Computed values

Cd6STe5 (space group P3m1) by HSE06 -> calculated band gap 1.20 eV
ordered CdPbS0.5SeTe0.5 (space group Amm2) by vdW-DF-C09 -> calculated band gap 0.69 eV
Sc4Ag2TlAl (space group R-3m) by HSE06 -> calculated band gap 0.00 eV
NiTiO3 (nickel titanate) (space group R32) by HSE06 (remark: not the ground state) -> calculated band gap 3.00 eV
RbErS2 (space group P63/mmc), on the lattice of CsErS2 by HSE06 -> calculated band gap 3.24 eV
AgSnGe2Te4 (space group P2/m), +0.75% uniaxial strain along [010] by PBEsol -> calculated band gap 0.00 eV
C6H3I2NSe3 (space group P-1) by HSE06+D3 -> calculated band gap 0.98 eV
ordered Mg0.75Cd0.25O (space group R-3m) by BEEF-vdW -> calculated band gap 2.44 eV
In6GaAs7 (space group R3) by r2SCAN+rVV10 -> calculated band gap 0.22 eV
Cs2PbZn2S4 (space group C2/m), +0.8% biaxial strain in the (001) plane by HSE06 -> calculated band gap 2.32 eV
In5GaAs3Sb3 (space group Pmm2) by TASK -> calculated band gap 0.18 eV
GeH4 (germane) (space group C2/c) by mTASK -> calculated band gap 3.15 eV